First-principles data

Calculations on rhombohedral ordered ZnSi₀.₂₅Ge₀.₇₅O₃ [R3, rhombohedral] with HSE06 yield an energy of mixing from ZnGeO3 and ZnSiO3 in the R3c structure of 5.752 meV/atom.